With HSE06, we obtain for a neutral In vacancy (site 1 of 2) in In2Ga2Al3N7 (R3m) (42-atom cell, from the pure elements) (remark: doubtful: it includes the strain energy of another functional's geometry) a formation enthalpy of 5.82 eV.
Calculations on the (110) face of Ni$_{2}$CuAl (Pmmm, No. 47) (4.1 Å film) with PBEsol yield a near-Fermi-level density of states (DOS, window half-width ≈ 0.2 eV) of 0.665 states/eV per atom.
Calculations on the (110) face of Nb$_{8}$Au (I4/mmm, No. 139) (20.5 Å film) with HSE06 yield a workfunction of 4.48 eV.
Calculations on Hf on the Ti site (HfTi) in Ti$_{2}$Mo$_{3}$Si$_{3}$ (C2/c, No. 15) (1 in 8) with HSE06 yield a near-Fermi-level density of states (DOS, window half-width ≈ 0.4 eV) of 0.430 states/eV per atom.
With HSE06, we obtain for Cd on the In site (CdIn) (site 2 of 2) in NaScIn$_{2}$Cl$_{6}$ (R3, No. 146) (1 in 8) a ΔE$_{sub}$ of 1.16 eV.
With HSE06, we obtain for Rh$_{4}$Ni$_{3}$PtGe$_{4}$ (P-43m, No. 215) a V/N of 14.6 Å^3/atom.
Calculations on the (100) face of AgCu$_{2}$Al$_{2}$ (P4/mbm, No. 127) (10.7 Å film) with PBEsol+D3 yield a workfunction of 4.51 eV.
With r²SCAN, we obtain for Sn on the Al site (SnAl) (site 2 of 2) in LiAgAl$_{2}$Se$_{4}$ (I-4, No. 82) (1 in 8) a cell parameter a of 5.965 Å, a unit-cell parameter c of 11.04 Å, a mean distance between the dopant and its 4 nearest neighbours of 2.698 Å and a volume change per atom of 2.765 %.
Calculations on neutral antisite Mg on the Cu sublattice (MgCu) in haydeeite (MgH$_{6}$Cu$_{3}$O$_{6}$Cl$_{2}$) (36-atom cell, from the pure elements) with PBEsol yield a formation enthalpy of -4.44 eV.
Calculations on ordered Ge$_{0.25}$Si$_{0.75}$ (I-42d, No. 122) with HSE06 yield a computed energy band gap of 1.09 eV.
With PBEsol, we obtain for a neutral Si vacancy (VSi) in Y$_{3}$PdZn$_{3}$Si$_{2}$ (P31m, No. 157) (27-atom cell) a near-Fermi-level density of states (DOS, window half-width ≈ 0.4 eV) of 0.489 states/eV per atom.
With HSE06, we obtain for neutral antisite Pd on the Mg sublattice (PdMg) in MgTi$_{2}$Pd$_{9}$ (P4/mmm, No. 123) (48-atom cell) a near-Fermi-level density of states (DOS, window half-width ≈ 0.4 eV) of 0.396 states/eV per atom.
Calculations on a neutral Se vacancy (VSe) (4-fold site) in CrRh$_{2}$Se$_{4}$ (P-1, No. 2) (28-atom cell, from the pure elements) with r²SCAN+rVV10 (remark: doubtful: it includes the strain energy of another functional's geometry) yield a formation enthalpy of 2.57 eV.
Calculations on Ti on the Ni site (TiNi) in trinickel silicide (Ni$_{3}$Si) (Pm-3m, No. 221) (1 in 24) with MACE-MPA-0 (machine-learned potential) yield a ΔE$_{sub}$ of -0.33 eV.
When CaRuO3 (Pnma) is measured, the Debye temperature is 370 K (calorimetric, from low-temperature T^3 term, 3 to 10 K). With PBEsol, we obtain for CaRuO3 (R-3c) a C$_{33}$ of 195.4 GPa, a C$_{44}$ of 38.97 GPa, a VRH Poisson's ratio of 0.373, an aggregate compressional wave velocity V$_{P}$ of 6.358 km/s, a transverse elastic wave velocity in the polycrystal of 2.861 km/s and a Debye characteristic temperature from elastic data of 430.1 K.
Calculations on Ru$_{4}$NiGe$_{5}$ (C2/m, No. 12) with HSE06 yield a near-Fermi-level density of states (DOS, window half-width ≈ 0.4 eV) of 0.399 states/eV per atom.
With PBEsol, we obtain for Cr3Ta2NbC6 (P3m1) a cell parameter a of 3.063 Å and a unit-cell parameter c of 14.34 Å.
With r²SCAN+SOC, we obtain for Br on the Cl site (BrCl) in Fr$_{2}$TaCl$_{6}$ (Fm-3m, No. 225) (1 in 24) a ΔE$_{sub}$ of 0.44 eV.
Calculations on Ca2Mn2P2N (C2/m) with r²SCAN (remark: without LO-TO splitting) yield a highest optical phonon frequency at Γ of 794 cm-1.
Calculations on ScTiPd$_{2}$ (P4/mmm, No. 123) with HISS yield a near-Fermi-level density of states (DOS, window half-width ≈ 0.4 eV) of 0.629 states/eV per atom.
Calculations on the (110) face of LaRhGe (I4$_{1}$md, No. 109) (6.1 Å film) with HSE06 yield a workfunction of 2.42 eV.
Calculations on a slab model of the (0001) surface of Ni$_{2}$AgIn$_{2}$ (about 10 Å thick (on the ordered crystal's own axes), with Al for the outermost In) with PBEsol yield a workfunction of 4.51 eV.
With PBEsol, we obtain for Rb9BaCu2Sb4 (P1) (far pair) (remark: doubtful: the moment doesn't fit the electron count, so bands are partly filled on this k-mesh) a net spin magnetisation per cell of 1.75 Bohr magnetons and a largest local spin magnetic moment μ$_{spin}$ of 0.103 Bohr magnetons.
With MACE-MPA-0 (machine-learned potential), we obtain for PdAuSn (I4mm, No. 107) (remark: without LO-TO splitting) a highest optical phonon frequency at Γ of 134 cm-1.